Simulation summary

a-InGaZnO$_4$ (low density, 4.75 g/cc), O atom (bonded to 3 Ga; 3.94 Å from the defect) at interstitial H (charge +1; as a hydroxyl; nearest metals Ga at 2.4 Å, Ga at 2.6 Å, Zn at 2.7 Å, Zn at 2.9 Å and In at 3.2 Å) | LAK on r2SCAN geometries (remark: such values missed their lab check; a learned potential made the glass) | quadrupole coupling C_Q of ¹⁷O: 5.11 MHz